Computed values

Br⁻ + CF₂BrCF₂⁺ ion-pair channel of gas-phase CF₂BrCF₂Br under electron impact, parent molecule: 1,2-dibromotetrafluoroethane; PBE0-D3(BJ)//ωB97X-D3(BJ) (remark: not checked against measurements); thermochemical threshold at 0 K: 8.25 eV
gaseous InCl3(thf), thf: tetrahydrofuran; PBE0-D3(BJ); total dipole moment: 6.34 D; highest occupied molecular orbital (HOMO) energy: -8.69 eV; theoretical H-L gap: 6.98 eV; zero-point energy (ZPE): 321.5 kJ/mol; S°(298 K): 481 J/(mol K); strongest infrared absorption peak, harmonic wavenumber: 893 cm⁻¹
gas-phase dissociative electron attachment e⁻ + GaMeBr2 → GaMeBr⁻ + Br; r2SCAN-D4//ωB97X-D3(BJ) (remark: not checked against measurements); thermochemical threshold at 0 K: 1.93 eV
clean Si0.25Ge0.75(001)-2×1, strained to the lattice of Si (−3.0%), reaction Si2H6(g) → Si2H5* + H* (dissociative adsorption) at the two atoms of one dimer (bare Si and bare Si), 2.36 nm² cell; transition-state theory on r2SCAN+rVV10 (remark: this method missed its lab check on barriers; one random arrangement of the alloy); log₁₀ of the rate of crossing the barrier from the gas, per free site, in s⁻¹, at p = 1 Torr and T = 300 °C: 4.1; log₁₀ of the rate of crossing the barrier from the gas, per free site, in s⁻¹, at p = 1 Torr and T = 400 °C: 3.7; log₁₀ of the rate of crossing the barrier from the gas, per free site, in s⁻¹, at p = 1 Torr and T = 500 °C: 3.4; log10 of the rate coefficient in s⁻¹ for crossing the barrier out of the adsorbed state at 300 °C: 9.6; log10 of the rate coefficient in s⁻¹ for crossing the barrier out of the adsorbed state at 400 °C: 10.0; log10 of the rate coefficient in s⁻¹ for crossing the barrier out of the adsorbed state at 500 °C: 10.2
the aqueous cleavage of the Si-O bond of Si(NHSiH3)2(OH)-OSiH3 (a cluster model of silicon oxynitride) by HF2⁻, 3 further explicit waters, etchant at 1 mol/L, associative path; PBE0-D3(BJ)/SMD//B3LYP-D4 (remark: this method missed its lab check); G_rel of the reactant complex (RC) at 25 °C, with the infinitely separated reactants set to zero: 16.8 kJ/mol; activation free energy from the separated reactants to the first transition state (Si–F bond formation) at 25 °C: 48.7 kJ/mol; G(adduct intermediate) − G(separated reactants) at 25 °C: 30.7 kJ/mol; Gibbs free energy of TS2 (Si–O bond cleavage with H transfer) relative to the separated reactants at 25 °C: 53.4 kJ/mol; free energy of the product complex with respect to the isolated reactants at 25 °C: 13.7 kJ/mol
reaction Ti(N(CH3)2)* → Ti* + N(CH3)2* on Si-terminated TiSi(210) (axes b < c < a); harmonic transition-state theory on optB88-vdW//rev-vdW-DF2 (remark: the same calculation in rev-vdW-DF2 missed its lab check on barriers); log10 of the rate constant of the forward reaction in s⁻¹ at 200 °C: 1.5; log10 of the rate constant of the forward reaction in s⁻¹ at 300 °C: 3.5; log10 of the rate constant of the forward reaction in s⁻¹ at 400 °C: 5.0; log10 of the reverse rate constant in s⁻¹ at 300 °C, per site at unit coverages: 12.1
bare buckled-dimer Ge(100), p(2×2) cell, following HBr adsorption to 4.7 × 10¹⁴ molecules cm⁻², removal of one surface atom as GeHBr(g), 1.28 nm^2 surface supercell; rev-vdW-DF2//r2SCAN+rVV10 (remark: not checked against measurements; a rebuilt layer, which a real surface needn't reach; an upper bound); minimum removal energy over the sites sampled, any ligands coming from the surface: 2.52 eV
Cu-doped Al Σ5 (210)[001] symmetric tilt grain boundary (fcc), areal solute density 1/0.89 nm⁻²; DFT (r2SCAN) (remark: only its sign was checked against measurements); effect of solute on work of separation, per solute atom, Rice-Wang (positive = cohesion-enhancing, negative = embrittling), ground-state solute site on either fracture surface: 0.39 eV; Δ(2γ_int), solute at its most stable site on either fracture surface: 0.07 J m⁻²
bare Ru(0001) surface, reaction [C5H14NSi]* + HfCpCl3 → Cl* + [C5H14NSi]Hf(C5H5)Cl2* (HfCpCl3 = trichloro(cyclopentadienyl)hafnium) at a full inhibitor layer of (dimethylamino)trimethylsilane (bound by SiMe3(NMe2) → SiC5H14N* + ½ H2; 1.9 per nm²), simulation cell cross-section 1.57 nm²; r2SCAN+rVV10 (remark: not checked against measurements); reaction energy with the products still adsorbed, referenced to the separated reactants: -0.09 eV
vapor-phase elimination of atomic Cl from Si(SiCl₃)Cl₂ to give Si(SiCl₃)Cl; CCSD(T)//ωB97X-D3(BJ) (remark: not checked against measurements); bond dissociation energy D_0: 3.38 eV
amorphous SiBCN with 8 at.% H (Si₂₈B₂₄N₅₄C₈H₁₀ model), one H2O molecule, transition state with closest guest–host pair O···H at 2.06 Å, in one cell's bottleneck centred 2.17 Å from the nearest atom of the glass without the guest; r2SCAN+rVV10 (remark: the glass is a bond-switching model; for the intact gas, which may also react with the glass; what the saddle joins is unconfirmed; the barrier is only a lower bound for its path); 7th highest guest harmonic frequency in the frozen-host approximation: 260 cm⁻¹; 8th highest guest harmonic frequency in the frozen-host approximation: 220 cm⁻¹
Si₀.₇₅Ge₀.₂₅(001)-2×1 with H surface coverage, in-plane lattice constant fixed to that of Si (ε = −1.0%), reaction Ge2H6(g) + H* → GeH3* + GeH4(g) (exchange with a surface group; the molecule's Ge atom gives one of its own H atoms to the leaving group, and takes the surface's) at a surface Si atom, periodic surface cell, 2.36 nm²; RPBE//r2SCAN+rVV10 (remark: not checked against measurements; one random arrangement of the alloy); E_ads before reaction (negative = bound): 0.39 eV; E(separated products) − E(separated reactants): 0.03 eV; reaction energy to the adsorbed product state, referenced to the separated reactants, before desorption: 0.15 eV; desorption energy of the volatile product: -0.12 eV
non-crystalline In–Ga–Zn oxide with [In]:[Ga]:[Zn] = 2:1:1, Ga atom (bonded to 4 O at 1.83 to 1.92 Å), pristine, quenched model 3; DFT (r2SCAN) (remark: such values missed their lab check; a learned potential made the glass); ⁷¹Ga quadrupole coupling constant (C_Q): -18.0 MHz; asymmetry parameter η of the electric field gradient tensor: 0.85
initially bare TiN(100), then modified (N replaced by 3 Cl: 2.8 per nm²), recoil ejection of Cl from the surface, 0.71 nm² slab at 0 K, outermost Cl with 2 bonds to substrate Ti, launched at 6.832 eV along the outward normal, single run; r2SCAN molecular dynamics (remark: the fragment may still share charge with the slab where its flight was stopped); local magnetic moment in the atomic spheres of the Cl at 8.76 fs: 0.00 Bohr magnetons; local magnetic moment in the atomic spheres of the Cl at 18.16 fs: 0.00 Bohr magnetons; local magnetic moment in the atomic spheres of the Cl at 26.5 fs: 0.00 Bohr magnetons; local magnetic moment in the atomic spheres of the Cl at 37.27 fs: 0.00 Bohr magnetons; local magnetic moment in the atomic spheres of the Cl at 48.99 fs: 0.00 Bohr magnetons; local magnetic moment in the atomic spheres of the Cl at 61.76 fs: 0.11 Bohr magnetons
Ge(SiH₃)F₂-SiH₃ + H₂O₂ reaction in water (Ge–Si bond oxidation, cluster model of SiGe), 3 extra explicit H2O, [etchant] = 1 M, multistep oxidation pathway; PBE0-D3(BJ)/SMD//B3LYP-D4 (remark: this method missed its lab check; a structure keeps a stray imaginary mode); free energy of the product complex with respect to the isolated reactants at 25 °C: -411.0 kJ/mol
CH₂CCH₂ adspecies on the Al termination of RuAl(100); r2SCAN+rVV10//rev-vdW-DF2 (remark: the same calculation in rev-vdW-DF2 missed its lab check); binding energy to the surface (negative if bound): -1.72 eV; formation energy w.r.t. CH₄(g) + H₂(g): 3.48 eV
single Ni atom on suspended pristine single-layer 1H-WSe₂, 2% biaxial tension applied; r2SCAN+rVV10 (remark: not checked against measurements); through-sheet diffusion barrier from where the atom lands: 1.10 eV
free pair of neutral cadmium and lutetium atoms, lowest electronic state found, interaction energy divided by the bare nuclear Coulomb repulsion; scalar-relativistic r2SCAN (remark: not checked against measurements); Coulomb screening factor for atoms 0.4 Å apart: 0.0624; Coulomb screening factor for atoms 0.45 Å apart: 0.0485; Coulomb screening factor for atoms 0.5 Å apart: 0.0379; Coulomb screening factor for atoms 0.6 Å apart: 0.0243; Coulomb screening factor for atoms 0.7 Å apart: 0.0162; Coulomb screening factor for atoms 0.8 Å apart: 0.0108
aqueous half-reaction [VO2Cl2]⁻ + H2O + H⁺ + e⁻ ⇌ [VOCl2(OH)(H2O)]⁻; ωB97M-V/SMD//B3LYP-D4 with 12 explicit outer waters (remark: the method's mean absolute error on like measurements is 0.19 V); standard reduction potential on the SHE scale: 1.21 V
the gas-phase dissociation Ti(iPr)(OMe)3⁻ → Ti(iPr)(OMe)2⁻ + OCH3; ωB97M-V//ωB97X-D3(BJ) (remark: not checked against measurements; a ground state's spin is unsure); dissociation energy at 0 K: 4.49 eV
a-Al₂O₃ with a surface OH coverage of 7.2 per nm², reaction [C2F3O2]* + MoO2Cl2 → Cl* + [C2F3O2]MoO2Cl* at a full inhibitor layer of CF3COOH (bound by CF3COOH + OH* → C2O2F3* + H2O; 3.6 per nm²), less one molecule per cell,, at a gas pressure of 10 Pa, in a 1.11 nm² simulation cell; transition-state theory on HSE06-D3(BJ)//r2SCAN+rVV10 (remark: not checked against measurements; in the adsorbed product the ligand only bridges to the surface; one patch of a glass that a learned potential made; the product can fall back, so it assumes a further step that takes 1 s; the slab has a lower form; with estimated vibrations); log10 of the site-normalized net reaction rate in s⁻¹ at 250 °C, with competing channels neglected: -16.0; log10 of the site-normalized net reaction rate in s⁻¹ at 400 °C, with competing channels neglected: -15.7; log10 of the site-normalized net reaction rate in s⁻¹ at 550 °C, with competing channels neglected: -15.5
reaction SbO₂(OH)(g) + e⁻ → SbO₂(g) + OH⁺(g) + 2e⁻; r2SCAN-D4//ωB97X-D3(BJ) (remark: not checked against measurements); thermochemical threshold at 0 K: 15.71 eV
InGaZnO₄ (amorphous), reaction In-O + H2O → In-OH + H-O of one molecule with one In-O bond, at one 2.19 Å bond picked as typical, with the attacked In bonded to 6 O, and the leaving O to 4 In at angles of 108°, 112° and 139° to the bond, at the transition state; r2SCAN+rVV10 (remark: a learned potential made the glass; the attacked bond doesn't fully break); imaginary frequency ν‡ with the rest of the glass network frozen: 260 cm⁻¹; separation between the In under attack and the departing O: 2.62 Å; distance of the molecule's oxygen atom from the attacked indium atom: 2.22 Å; distance between the O of the molecule and the transferred H: 1.18 Å; distance between the leaving O and the transferred H: 1.18 Å
β-trisilicon tetranitride, point defect Hf_Si, net magnetization 1 μB (q = -1), 0 μB (q = -2); DFT (r2SCAN) (remark: such barriers missed their lab check, and real ones can be far lower); electron capture barrier Eb (classical, CCD, initial charge state q = -1): 0.11 eV; Marcus barrier height for electron trapping at the defect with charge -1: 0.12 eV; hole capture barrier from Marcus theory (initial charge state -2): 1.79 eV